Simulation summary

Compound; Case; Method; Remark; Bader atomic charge q(Hf) in the electronic ground state [e]; QTAIM charge of Hf in the presence of the core hole, including the hole's charge [e]
fluorinated monoclinic HfO₂(001) with 7.6 × 10¹⁴ bridging F atoms/cm²; "surface Hf atom (bonded to 4 O and 2 F, and to F of the adsorbate; 0.9 Å below the adsorbate-free surface's top heavy atom) beside reacted HF (split into F (on Hf) and H (on O)), adsorption density 0.95 nm⁻²"; r2SCAN on r2SCAN+rVV10 geometries; "one of several forms of this termination; the surface is metastable, as it has a lower form; other products may be lower"; 2.73; 2.93